First-principles data

1. spinel Sn3N4 (Fd-3m), (100) surface: band alignment (HSE06, as a correction to r2SCAN+rVV10) (remark: about 0.6 eV more on a face of like energy) HSE06 hole injection barrier from silicon at the most stable surface 0.73 eV
2. zircon-type NbBO4(101): band alignment (HSE06, as a correction to r2SCAN+rVV10) (remark: about 0.7 eV more on a face of like energy) HSE06 hole injection barrier from silicon at the most stable surface 2.64 eV